{"compound": "CuCoRhW", "space_group": "F-43m", "method": "hybrid DFT (HSE06)", "calculated E_g [eV]": 0.0}
{"compound": "CoC4N2H4Br2", "space_group": "Cmmm", "system": "on the lattice of CoC4N2H4Cl2", "method": "hybrid DFT (HSE06)", "remark": "doubtful", "calculated E_g [eV]": 1.5}